NaScTe2 in R-3m, #166 by r2SCAN => magnetization M 0.00 μB/atom